Simulation summary

Mn6FeCo5 (001) surface in Immm; r2SCAN; surface energy 2.3 J m-2
TaFeAs (101) surface in Pnma; r2SCAN; surface energy 1.8 J m-2
AgZnInTe3 (110) surface in I-42d; r2SCAN+rVV10; surface energy 0.4 J m-2
anti-Th3P4-type Nd4Sb3 (332) surface; r2SCAN+rVV10; surface energy 1.2 J m-2